Within DFT-PBEsol, stannite Cu2CoSnS4 (remark: not the ground state) is found to have a magnetic moment per atom of 0.33 Bohr magnetons per atom. Mn2GeBr6 (No. 163) was studied in rev-vdW-DF2, where its magnetic moment per atom equals 1.11 Bohr magnetons per atom. Within PBEsol+U, EuCu2Si2 (I4/mmm) (at 16 GPa) is found to have a magnetic moment per atom of 1.27 Bohr magnetons per atom. Within rVV10, Mg6FeS6O2 (No. 139) is found to have a magnetic moment per atom of 0.13 Bohr magnetons per atom. RhNi2Pt2 (No. 12) was studied in PBEsol+SOC, where its magnetic moment per atom equals 0.40 Bohr magnetons per atom. Within PBEsol+SOC, PrNi5 (No. 191) (under biaxial strain of +1.6% in the (0001) plane) (remark: doubtful) is found to have a magnetic moment per atom of 0.04 Bohr magnetons per atom. Co4PtFe (No. 25) was studied in DFT-HSE06, where its magnetic moment per atom equals 1.88 Bohr magnetons per atom. Within DFT-r2SCAN, Sr3NiN2O (No. 123) (under biaxial strain of -0.75% in the (001) plane) is found to have a magnetic moment per atom of 0.00 Bohr magnetons per atom. Within DFT-r2SCAN, Na2AuCoO4 (No. 6) (under biaxial strain of +1% in the (100) plane) is found to have a magnetic moment per atom of 0.00 Bohr magnetons per atom. Within DFT-PBEsol, Fe7Pd2 (P-3m1) is found to have a magnetic moment per atom of 2.17 Bohr magnetons per atom. Within DFT-r2SCAN, Ta3FeCo7Sn (R3m) (at 3 GPa) is found to have a magnetic moment per atom of 0.86 Bohr magnetons per atom. Within DFT-HSE06, Fe2Rh8Zn2SnPb3 (I4/mmm) (remark: doubtful: the run may have ended in a false, metastable or unconverged electronic or spin state) is found to have a magnetic moment per atom of 0.54 Bohr magnetons per atom. FeO (No. 194) (up-up-down magnetic order) was studied in PBEsol+SOC, where its magnetic moment per atom equals 0.63 Bohr magnetons per atom. MnGeTe3 (R-3) (spins alternating (0001) planes) was studied in r2SCAN+rVV10, where its magnetic moment per atom equals 0.00 Bohr magnetons per atom. Mn3N (No. 182) was studied in DFT-PBEsol, where its magnetic moment per atom equals 0.64 Bohr magnetons per atom. MnSe2 (R-3m) was studied in r2SCAN+rVV10, where its magnetic moment per atom equals 1.01 Bohr magnetons per atom. Experiment gives MnSe2 (P-3m1) a saturation moment per atom of 1.3 μB (monolayer, film, approximate, MBE-grown on GaSe-seeded GaAs). Within SOGGA11, TaTiVZrS8 (P2/m) is found to have a magnetic moment per atom of 0.14 Bohr magnetons per atom. TaVSi (No. 189) was studied in LAK, where its magnetic moment per atom equals 0.42 Bohr magnetons per atom. Within DFT-PBEsol, pyrochlore Y2Ru2O7 (under uniaxial strain of -1.5% in the [001] direction, other dimensions fixed) is found to have a magnetic moment per atom of 0.07 Bohr magnetons per atom. Within DFT-HSE06, Fe5Ge2 (No. 72) (under biaxial strain of +2% in the (001) plane) is found to have a magnetic moment per atom of 1.96 Bohr magnetons per atom. Within DFT-r2SCAN, C16H24I4CuN2 (No. 5) is found to have a magnetic moment per atom of 0.02 Bohr magnetons per atom. InNi4 (No. 71) (spins antiparallel between neighbouring (110) planes) was studied in DFT-r2SCAN, where its magnetic moment per atom equals 0.00 Bohr magnetons per atom. Within MS1, Fe2Si (No. 164) (remark: doubtful) is found to have a magnetic moment per atom of 0.67 Bohr magnetons per atom. Ru2Co3Ag3 (No. 25) was studied in DFT-r2SCAN, where its magnetic moment per atom equals 1.15 Bohr magnetons per atom.